Calculations on Li3LaSe3 [R-3] with r²SCAN yield an ab-plane effective electron mass of 0.99 m_e and an electron effective mass along c of 7.8 m_e.
Calculations on Ti₃TeSe₆ [P3̄m1, trigonal] with r2SCAN+rVV10 yield a minimum titanium–selenium bond distance d_min of 2.54 Å and a Te–Te nearest-neighbor distance of 3.49 Å.
With r²SCAN, we obtain for Hf₂AgIn [P4/mmm, tetragonal] a Vzz(In) of -12.6 ×10²¹ V/m², a quadrupole asymmetry parameter for indium of 0.00, an unsigned quadrupole coupling constant (QCC) of In of 235 MHz and a highest nuclear quadrupole resonance frequency of indium of 39.1 MHz.
Calculations on Co₃RuSb₁₂ [R3̄, rhombohedral] with r²SCAN yield an E_form of -0.14 eV per atom.
Calculations on Sc₂SiO₄(CO₃) [P1̄, triclinic] with r²SCAN yield an avg. Bader vol. (Sc) of 8.5 Å^3, an avg. Bader vol. (Si) of 2.8 Å^3, an avg. Bader vol. (C) of 2.6 Å^3 and an avg. Bader vol. (O) of 12.7 Å^3.
With r²SCAN, we obtain for ZrPdAl [P6₃/mmc, hexagonal] a L* value of 79, a CIE a* of 2, a b* coordinate in CIELAB colour space of 0.00 and a chroma (C*ab) of 2.
With r²SCAN, we obtain for Co₃Pd₄ [C2/m, monoclinic] a shear modulus μ of 63.3 GPa, an elastic modulus (E) of 169 GPa, a ν of 0.34, a ρ of 10.6 g/cc, a B of 174 GPa and a universal elastic anisotropy index of 1.5.
With r²SCAN, we obtain for YbPdSn₂ [Cmcm, orthorhombic] an avg. Bader vol. (Yb) of 17.5 Å^3, an avg. Bader vol. (Pd) of 22.1 Å^3 and an avg. Bader vol. (Sn) of 25.6 Å^3.
Calculations on NaBa2LaS4 [P2/m] with r2SCAN+rVV10 yield a splitting of the top two valence bands of 0.00 eV.
With r²SCAN, we obtain for CaAg₈Ga₄ [I4/mmm, tetragonal] a ρλ along the worst axis of 20.1 ×10⁻¹⁶ Ω m².
Calculations on Sn(PF₆)F [P1, triclinic] with r2SCAN+rVV10 yield a CBM effective mass of 1.30 m_e.
Calculations on Sr3Au [Cmcm] with r2SCAN+rVV10 yield a cell volume per atom of 40.5 Å³ per atom.
With r2SCAN+rVV10, we obtain for Ba₂ZnSbSe₅ [Cmc2₁, orthorhombic] an avg. Bader vol. (Ba) of 26.7 Å^3, an avg. Bader vol. (Zn) of 15.0 Å^3, an avg. Bader vol. (Sb) of 20.7 Å^3 and an avg. Bader vol. (Se) of 33.4 Å^3.
Calculations on Zr₂Co₃Ru [R3̄m, rhombohedral] with r²SCAN yield a theoretical Eg of 0.00 eV.
With r²SCAN, we obtain for Pd₃Cu₂Ga [Cmmm, orthorhombic] a real part of the dielectric function at 633 nm of -6.3 and an imaginary part of the dielectric function at 633 nm of 17.
Calculations on C₃H₅N₄NaO₆ [P2₁/c, monoclinic] with r2SCAN+rVV10 yield an in-plane electron effective mass of 15 m_e, a conduction-band density-of-states effective mass of 17 m_e, a CB effective density of states at 300 K of 1.8e+21 cm^-3, a CB1–CB2 separation of 0.00 eV, an effective mass of a hole (m*h) of 3.2 m_e and an in-plane effective mass of holes of 2.1 m_e.